1. Zn5CdS4Te2 (Cm): MACE-MPA-0 (machine-learned potential) incompressibility 53 GPa